Calculated properties

PBEsol+D3(BJ) predicts that a Bi substitutional on Mg in spinel Mg<sub>2</sub>SiO<sub>4</sub> (6.25% Bi-doped) has a total spin moment per cell of 1 Bohr magnetons and a highest spin moment of any atom of 0.315 Bohr magnetons. MACE-MPA-0 (machine-learned potential) predicts that orthorhombic SrCuMnSe<sub>3</sub>(110) in Cmcm (7.5 Å thick film) has a surface formation energy of 0.38 J/m².